Calculated properties

Crystal & Symmetry & Case & Theory & Remark & Result \\
\hline
MgZn3O4 & P3m1 & (11-20) surface, 4.8 Å film & DFT (LDA) & - & average nearest-neighbor distance ⟨d$_{NN}$⟩ 1.880 angstrom; film thickness (nucleus to nucleus) 3.236 angstrom; minimum distance between any two atoms 1.838 angstrom \\
YTiZr2 & P3m1 & Lu substituting for Zr (site 2 of 6), 16.7% Lu & DFT-PBE & - & unit cell dimension a 3.279 angstrom; cell parameter along the c axis 31.12 angstrom; doped-site bond distance d$_{avg}$, averaged over the 12 nearest neighbours 3.212 angstrom; per-atom volume change ΔV/V$_0$ 1.798 % \\
hexagonal molybdenum phosphide (11-20) & - & 9.6 Å thick layer & RPBE & doubtful: it includes the strain energy of another functional's geometry & surface energy σ 2.21 J m-2 \\
monoclinic Ge$_2$BiSbTe$_5$ & Cm & - & DFT-r2SCAN & - & minimum distance between any two atoms 2.736 angstrom \\
NbGe2 & P6222 & - & DFT-PBEsol & - & volume 15.8 Å3/atom \\
WMoSSe3 & P3m1 & Bi substituting for Mo, 1 in 4 & DFT-HSE06 & - & theoretical gap between the highest occupied and lowest unoccupied levels 0.000 eV; maximum site-projected spin moment 0.285 μ_B \\
4H-Ge & P63/mmc & (0001) surface, 6.7 Å film, hydrogen-capped & DFT-PBEsol & - & ionization potential 4.53 eV \\
hexagonal Hg$_2$La (11-20) & P6/mmm & 5.0 Å thick layer & revPBE & - & density of states within about 0.2 eV of the Fermi energy 1.389 states/eV per atom \\
rutile titania (110) & - & 6.5 Å thick layer & DFT-r2SCAN & - & average nearest-neighbor distance ⟨d$_{NN}$⟩ 1.847 angstrom; film thickness (nucleus to nucleus) 5.965 angstrom; minimum distance between any two atoms 1.767 angstrom \\
trigonal MoTiC & P3m1 & - & RPBE & - & density of states within about 0.2 eV of the Fermi energy 0.612 states/eV per atom; average Fermi velocity 1.984 10⁵ m/s \\
tetragonal In$_2$CuTe$_4$ & I-4 & - & DFT-PBE & doubtful & density of states within about 0.4 eV of the Fermi energy 0.445 states/eV per atom \\
trigonal Zn$_3$Hg$_2$CdTe$_6$ & P3m1 & neutral Cd$_{Hg}$ center (site 2 of 2), supercell size: 36 atoms, reference: pure elements & DFT-r2SCAN & doubtful: it includes the strain energy of another functional's geometry & E$_f$ -0.74 eV \\